Calculated properties

crystal; space group; functional; computed bandgap energy [eV]
Rb2Na2Au2SbP; Pm; HSE06; 0.95